## In vacancy near where Al2O3 meets the cation-terminated (001) face of In0.5Ga0.5As, cation-terminated In0.5Ga0.5As(001)/Al2O3, lower face, interface 2, 0.3 Å inside the In0.5Ga0.5As, 2 As + 3 O site coordination
HSE06 hybrid DFT results
remark: one site in one model
total spin magnetization in charge state -1: 0.00 μB
d_min(As–As) across the vacancy, q = -1: 2.48 angstrom

## a-Al2O3/β-Ga2O3(-201), Ga atom (bonded to 5 O at 1.95 to 2.23 Å and 1 Ga at 2.61 Å; 1.9 Å from the defect's centre; 2.1 Å into the β-Ga2O3 from the interface) at an O vacancy (charge 0; 0.8 Å into the β-Ga2O3 from the interface) in a stack
PBEsol ΔSCF on HSE06 geometries results
remark: atoms' shifts narrowly missed their lab check; one small model of the interface; the glass has partly ordered
ΔBE (Ga 2p, same atom, with defect minus without): -0.23 eV
ΔEB^initial(Ga 2p) vs. the same atom without the defect: 0.30 eV
core-hole screening contribution to the Ga 2p shift with respect to the same atom in the absence of the defect: -0.53 eV

## hydroxylated monoclinic HfO2(-111), with 2.3 terminal OH, 2.3 bridging OH and 2.3 H2O per nm², O atom (in C4H10AlO; bonded to C and Al, and to Hf of the surface) of the adsorbed product of the step O-H* + AlMe2(OiPr) → O-AlMe(OiPr)* + CH4, coverage 0.76 per nm²
r²SCAN on r²SCAN+rVV10 geometries results
remark: the product may have lower forms
Bader effective charge of oxygen in the ground state: -1.35 e
QTAIM charge of O in the presence of the core hole, including the hole's charge: -0.79 e
gain in QTAIM electron population of the adsorbate due to the core hole (exaggerates the charge transfer): 0.17

## amorphous SiO2 with 4.1 Si-CH3 per nm², one impact of a neutral 25 eV Xe atom, incident along the normal, aimed at a point 0.1 Å from the highest Si atom, on a line that passes 1.28 Å from H 1.7 Å above the top and 1.40 Å from C 0.8 Å above the top, slab at 0 K, at the moment of the greatest force on the projectile
r²SCAN molecular dynamics results
remark: the total energy wasn't well conserved; one trajectory, not a mean; a learned potential made the glass
Ek(projectile): 9.50 eV

## CH3OH(ads) → CH2OH(ads) + H(ads) on Ru(10-15) with 1.2 nm⁻² of preadsorbed 2,4-dimethylpentadienyl, 1.69 nm² cell, dmpd: 2,4-dimethylpentadienyl
RPBE//rev-vdW-DF2 results
activation energy (Ea) relative to the adsorbed reactant state: 0.71 eV
reverse barrier referenced to the products adsorbed separately: 0.94 eV

## diamond cubic silicon (Fd-3m, No. 227), Au_{Si}-Cr_{i}, charge +1, spin 1, about C3v symmetry, nucleus: Si with 4 Si at 2.36 Å, 6.1 Å from the atom with the most spin, mean of 6 alike
PBEsol on HSE06 geometries results
remark: may be spin-contaminated; the isotropic part lacks core polarization
Fermi-contact hyperfine coupling a for silicon-29: 4.67 MHz
²⁹Si anisotropic hyperfine parameter b (with A∥ = a + 2b): 1.04 MHz

## the reaction TiF4* → TiF3* + F* on Si/Ti-terminated C54-TiSi2(131) (axes a < b < c)
r²SCAN+rVV10//rev-vdW-DF2 results
remark: this method puts whole depositions too far uphill
energy change of the surface reaction, each species adsorbed on its own: -0.86 eV

## gas-phase ion-pair formation e⁻ + CoCp(C4H6) → CoCp⁻ + 1,3-C4H6⁺ + e⁻, ligand: butadiene
PBE0-D3(BJ)//ωB97X-D3(BJ) results
remark: not checked against measurements; the double hybrid and the other functionals disagree; a structure keeps a stray imaginary mode
thermodynamic energy threshold E_thr at 0 K: 10.20 eV